Y₂ScAlS₆ (R3) | r2SCAN+D3(BJ) | electron effective mass m*: 1.19 m_0
Ga2AlAsSb2 (P3m1) | PET-OMat-S (machine-learned potential) | V/N: 28.1 Å³ per atom
W₂Ru₃Ag₃ (Amm2) | HSE | formation energy: 0.50 eV/atom
Ba2Te2SeS (P1), +2.4% biaxial strain in the (001) plane | r²SCAN (remark: without LO-TO splitting) | highest-frequency Γ mode without LO–TO splitting: 297 cm-1
La₄AlGa₃ (Cm), ε_biax = -1% in the (001) plane | GGA-PBEsol (remark: without LO-TO splitting) | highest-frequency Γ mode without LO–TO splitting: 295 cm-1
MoIr₅ (Cmmm), 8 GPa | HSE12s | computed VBM–CBM gap: 0.00 eV
BaSbAs (Amm2), 1.5 GPa | HSE | V/N: 31.4 Å³ per atom
CuSc₂AsS₂ (I4̄m2) | N12 (remark: doubtful) | ⟨ε∞⟩: 8.337 | directionally averaged long-wavelength refractive index: 2.887